Calculated properties

the gas-phase dissociation Si(vinyl)Cl⁻ → Si(vinyl) + Cl⁻ was studied in ωB97M-V//ωB97X-D3(BJ) (remark: not checked against measurements), where its D(0 K) equals 2.03 eV.
Within r2SCAN+rVV10 on rev-vdW-DF2 geometries, an ordered monolayer of the alkyne C10H18 (R-C≡CH → RCC* + ½ H2, R = octyl) on bare Mo(110) (4.09 molecules per nm², 2 per cell) (remark: this kind of calculation missed its lab check; such changes were mostly too negative) is found to have a ΔΦ of -0.89 eV.
Within ωB97M(2)//PBE0-D3(BJ), the gas-phase reaction MoO2(acac)2 → MoO(acac)2 + O (acac: acetylacetonato) (remark: not checked against measurements; a ground state's spin is unsure) is found to have a bond dissociation enthalpy (BDE) at 298 K of 530.0 kJ mol⁻¹.
Within rev-vdW-DF2//r2SCAN+rVV10, the etch step *RuCl3 + *Cl → RuCl4(g) (the Ru is an adatom, and takes Cl from the terrace) on Ru(0001) whose terrace holds 4.0 Cl atoms per nm² (cell area 1.01 nm²) (remark: not checked against measurements; a lower path may exist; its electronic state is in doubt; the saddle may be that of another motion) is found to have a forward activation energy of 0.11 eV and an ETS − E_products(ads) of 0.37 eV.
Within PBE0-D3(BJ)//ωB97X-D3(BJ), the gas-phase ion-pair formation e⁻ + PH2(OMe) → PH(OMe)⁺ + H⁻ + e⁻ (remark: not checked against measurements) is found to have a 0 K thermochemical limit for the reaction of 10.58 eV.
Interstitial F (F(i)) in wurtzite gallium mononitride (P63mc) (lowest-energy structure on the migration pathway) was studied in r²SCAN (remark: a rival form or path lies close; not checked against measurements), where its relaxation volume in charge state -1 with the Fermi level at the valence band maximum equals 8.3 Å^3 and its relaxation volume of the defect with charge -1, electron chemical potential at the CBM equals 2.6 Å^3.
Within BEEF-vdW on rev-vdW-DF2 geometries, an ordered monolayer of the carboxylic acid C12H24O3 (R-COOH → RCOO* + H*, R = 11-hydroxyundecyl, H* on a surface anion) on bare α-Al2O3(0001) (remark: not checked against measurements; a small difference, which magnifies errors) is found to have a ΔE_rxn per additional molecule for a coverage change from 2.56 to 3.41 nm⁻² (exothermic if negative) of -3.1 eV and a ΔE_rxn per additional molecule for a coverage change from 3.41 to 5.11 nm⁻² (exothermic if negative) of -1.7 eV.
gaseous SiFBrI (name: bromofluoroiodosilyl radical) was studied in ωB97X-D3(BJ), where its ω_1 (harmonic, 6 modes in ascending order) equals 94 cm-1, its ω_2 (harmonic, 6 modes in ascending order) equals 183 cm-1, its ω_3 (harmonic, 6 modes in ascending order) equals 227 cm-1, its ω_4 (harmonic, 6 modes in ascending order) equals 369 cm-1, its ω_5 (harmonic, 6 modes in ascending order) equals 481 cm-1 and its ω_6 (harmonic, 6 modes in ascending order) equals 889 cm-1.
Substitutional Be on the Ga site at the Ga-core 90° Shockley partial in gallium monoarsenide (F-43m) (Burgers vector 1/6⟨112⟩, line along ⟨110⟩, glide plane (111), core structure: glide set, with the double-period reconstruction, one defect per 16.0 Å of line) was studied in r²SCAN, where its d_min(Be–X) in bulk, X = any neighboring atom, charge state -1 equals 2.29 Å and its Löwdin partial charge of Be in the bulk for the -1 charge state equals 1.36 e.
Within r2SCAN+rVV10, a free-standing (100) film of 6 cation layers cut from polar orthorhombic (Pca21) Hf0.5Zr0.5O2 (polar axis c, Hf and Zr in alternate planes, with 1 HCl taken up on each face per 26 Å² cell) (remark: the same calculation in HSE06 missed its lab check; sensitive to the arrangement of H; the k-mesh can miss a band edge) is found to have an ionisation energy I from bulk Ev at the surface with positive bound charge of 8.33 eV and an IP (bulk VBM, P⁻ surface) of 8.56 eV.
The etch step I(g) → I (on its neighbour Si), with the surface's Si-Si parted (the first reaction of I• near the Si-Si chain bond of (*Si)(*SiH)2SiI) on Si(110):H with one H per top Si (cell area 1.25 nm²) was studied in HSE06-D3(BJ)//r2SCAN+rVV10 with a ωB97M-V cluster correction (remark: r2SCAN+rVV10 missed its lab check on barriers; a barrierless path may exist; another bond may react more easily; semilocal DFT tends to lower or remove radicals' barriers), where its barrier height measured from the adsorbed state equals 0.30 eV and its backward reaction barrier equals 0.28 eV.
Within r2SCAN+rVV10, substitutional Y on the Ge site (YGe) in rhombohedral germanium(II) telluride is found to have a Q_Bader(Y), q = +1 of 1.81 e.
Within RPBE, H adatom on a bare W(110) slab (surface coverage 0.88 /nm²) (remark: the same calculation in r2SCAN+rVV10 missed its lab check) is found to have an adsorption energy (negative if bound) of -2.93 eV and a ΔE_ads relative to ½ H2(g) of -0.64 eV.
Si–Si bond cleavage in the silicon cluster model SiH2(SiH3)-SiH3 by OH⁻ in the presence of N(CH3)4⁺ in aqueous solution (3 extra explicit H2O, [preassociated etchant] = 1 M, associative mechanism) was studied in ωB97M-V/SMD//B3LYP-D4 (remark: this method missed its lab check), where its Gibbs energy of activation at 25 °C taken as the largest increase from the reactants or any preceding minimum equals 45.8 kJ mol⁻¹ and its decadic logarithm of the Eyring–Polanyi rate per bond in s⁻¹ at 25 °C with the pre-formed etchant complex at 1 mol dm⁻³ equals 4.8.
polar orthorhombic ZrO2 doped with 6.25% Ce (cation-site basis), dopant-ordered by filling adjacent cation planes perpendicular to the Pca2_1 c axis in turn (Zr30Ce2O64 cell at zero stress, coherent polarization reversal via the tetragonal structure) was studied in r2SCAN+rVV10 (remark: not checked against measurements), where its activation barrier for ferroelectric switching equals 29.3 meV per formula unit, its energy difference between the reversed and initial states at fixed dopant positions equals 0.0 meV per formula unit and its Ps along c (ΔP/2) equals 50.9 μC/cm².
Randomly placed Si atoms on W sites in WSi2 (I4/mmm) (5.8 per 100 lattice sites, or 17% of the W sites, atoms at rest, averaged over directions) was studied in r2SCAN + Kubo-Greenwood on PBEsol geometries (remark: not checked against measurements; the host has few or slow carriers, so it may be off severalfold), where its ρ_res equals 285 μΩ-cm and its concentration-normalised residual resistivity of the defects equals 49 μΩ cm per % of sites.
CoCl2 adsorbed on Co/Si-terminated CoSi2(110) was studied in r2SCAN+rVV10//rev-vdW-DF2 (remark: the same calculation in rev-vdW-DF2 missed its lab check), where its adsorption energy E_ads (negative = bound) equals -2.94 eV and its formation energy with Co(s), HCl(g) and H2(g) as reference states equals -2.03 eV.
Within RPBE-D3//r2SCAN+rVV10, tricarbonyl(1,3-cyclohexadiene)ruthenium adsorbed on amorphous SiO2 with 2.1 OSiMe3 and 2.1 OH per nm² (non-dissociative adsorption, θ = 0.69 nm⁻²) (remark: not checked against measurements; one small patch, and a learned potential made the glass; the surface is metastable, as it has a lower form) is found to have an adsorption energy (negative if bound) of -0.76 eV.
An O atom (bonded to 2 In, 1 Ga and 1 Zn; to 1 In, 1 Ga and 1 Zn without the defect; 2.21 Å from the defect) at an O vacancy (charge +2; the missing O was bonded to 1 In, 2 Ga and 1 Zn; nearest metals Ga at 2.2 Å, Ga at 2.2 Å, In at 2.3 Å, Zn at 2.7 Å and In at 3.3 Å) in non-crystalline InGaZnO4 was studied in r²SCAN (remark: not checked against measurements; a learned potential made the glass; without the cell's charged background, about 0.2 eV higher per unit of positive charge; with the core hole its sign may differ), where its O 1s binding energy shift without final-state effects, relative to the O average in the defect-free film equals 0.44 eV and its defect-induced initial-state shift in the O 1s binding energy of the same atom equals 0.43 eV.
CsCl-type RuGa was studied in PBEsol (remark: not checked against measurements), where its total Fermi surface area, summed over both spins equals 53.7 Å⁻², its average Fermi velocity equals 6.63 ×10⁵ m/s and its DOS at EF equals 0.906 states/(eV atom).
Randomly placed Si atoms on Ni sites in NiSi2 (Fm-3m) (2.9 per 100 lattice sites, or 9% of the Ni sites, atoms at rest, averaged over directions) was studied in PBEsol + Kubo-Greenwood (remark: not checked against measurements), where its ρ_res equals 40.3 μΩ-cm and its concentration-normalised residual resistivity of the defects equals 14 μΩ cm per % of sites.
Within rev-vdW-DF2, cyclo[CCCHCHCHCH] adsorbed on Rh(111) is found to have a net charge of the adsorbed species by Bader analysis of -0.28 e, a work function shift on adsorption at 1 adsorbate per 1.01 nm² of -0.72 eV and an ω_max of the adsorbate (harmonic) of 3094 cm-1.
gaseous W(OMe)3 (name: trimethoxotungsten) was studied in ωB97M-V without VV10//ωB97X-D3(BJ), where its μ_tot equals 2.29 D.
B-O cleavage by aqueous NH2O⁻ etchant in a B(OH)2-OSi(OH)3 cluster model of BSG (borosilicate glass) (3 added explicit waters, c(etchant) = 1 mol/L, along the associative path) was studied in ωB97M-V/C-PCM//B3LYP-D4 (remark: this method missed its lab check; the change with temperature is unreliable), where its log10 of the Eyring rate constant per bond (s⁻¹) at 80 °C and 1 M etchant equals 5.7.